DFT results

Within PBE, a (010)-oriented surface of Ta2NbC3 (Immm, orthorhombic) (slab thickness = 4.5 Å) is found to have a vacuum work function of 3.30 eV.